Computed values

1. GaMoIr2 in I4/mmm, #139: PBEsol mass density 15.93 g cm⁻³, decomposition energy ΔEd (compound minus competing phases) 184 meV atom⁻¹, electronic density of states at the Fermi level N(EF) 0.92 per eV per atom
2. PbZn2O4 in Imma: r2SCAN bulk modulus 146 GPa
3. FeSi2(0 1 1) in Pnma, #62, without spin polarization: r2SCAN γ_surf 1.60 J/m^2
4. Al2Ni2O5 in P-3, #147: r²SCAN+U total magnetic moment per atom 0.00 μB per atom
5. In8Fe3MnCu4O20 in Pmm2, #25: r²SCAN+U elastic shear modulus 46 GPa, modulus of elasticity 127 GPa
6. Ta2Cu2Se5 in Cmcm, #63: r²SCAN+rVV10 average volume per atom 19.8 Å³/atom
7. Mg3SeO6 in R-3, #148: the RPA on formation and cohesion (on r²SCAN's orbitals) RPA formation energy -2.20 eV per atom, RPA cohesive energy 4.32 eV per atom
8. Mn6V2Nb in I4/mmm, #139, double counting: fixed, bands: r2scan, kelvin: 600: r²SCAN+DMFT at 600 K with a fixed double counting proportion of states on the magnetic ions at the poorer edge of the DMFT band gap, defined as 0 if the gap is absent or set by a broad band 0.00 %
9. Ba2Sr2BeO5 in P212121: r²SCAN+rVV10 average volume per atom 17.1 Å³/atom
10. Ir3Fe2 in R-3m, #166: r2SCAN formation energy -0.08 eV per atom
11. Ru2Cd2O7 in Fd-3m, #227: HSE06 calculated lowest direct bandgap 1.54 eV
12. Sc4Se5 in C2/c: r²SCAN+rVV10 formation energy -1.97 eV per atom
13. MgNi5As4 in Amm2: r²SCAN+rVV10 average volume per atom 14.3 Å³/atom
14. SrHfPtAu2 in P21/m: r2SCAN mass density 12.76 g cm⁻³, decomposition energy ΔEd (compound minus competing phases) 70 meV atom⁻¹, E_coh per atom 5.03 eV per atom, electronic density of states at the Fermi level N(EF) 0.37 per eV per atom
15. Cu2FeHf in Pmmn, #59: r2SCAN total magnetic moment per atom 0.45 μB per atom
16. AlO4N(1 0 0) in P2_1, #4: r2SCAN γ_surf 0.36 J/m^2